Calculated properties

When Na2MnGeO4 (space group Pc) is calculated with r2SCAN+U, the bulk modulus B_0 is 73 GPa.

We ran r2SCAN+rVV10 on pyrite-type CdSe2 (space group Pa-3) and found that its bulk modulus B_0 is 61 GPa.

We ran r2SCAN+rVV10 on Hg3BeTe4 (space group P-43m) and found that its mean atomic volume is 31.3 A^3/atom.

When a (111) slab of calcium orthostannate (space group Pbam) is calculated with r2SCAN+rVV10, the E_vac − E_VBM is 5.06 eV.

When a (001) slab of CaNdMgTaO6 (space group Pc) is calculated with r2SCAN meta-GGA, the specific surface energy is 1.42 J m⁻².

In the lab, MgTi2O5 (Cmcm) shows a formation enthalpy of -2509.3 kJ/mol (298 K, solution calorimetry). When pseudobrookite magnesium dititanate is calculated with r2SCAN meta-GGA, the formation energy is -3.27 eV/atom.

When Fe3Ni2 (space group R-3m) is calculated with r2SCAN meta-GGA, the mean atomic volume is 11.4 A^3/atom.

We ran r2SCAN meta-GGA on a (120) slab of perovskite gadolinium orthogallate and found that its specific surface energy is 1.48 J m⁻².